Simulation summary

Crystal	System	Method	Remark	Transition-state energy relative to the separated reactants [eV]	Activation barrier from the adsorbed state [eV]
a-SiO2 with an OH site density of 4.1 sites/nm²	reaction [CHO2]* + Mo(CO)6 → [CHO2]Mo(CO)5* + CO at a full inhibitor layer of HCOOH (bound by HCOOH + OH* → CHO2* + H2O; 4.1 per nm²), less one molecule per cell,, 1.45 nm² of surface per supercell	ωB97M-V//r²SCAN+rVV10	not checked against measurements; from a constrained structure, not a true saddle; one patch of a glass that a learned potential made; the slab has a lower form	0.63	1.59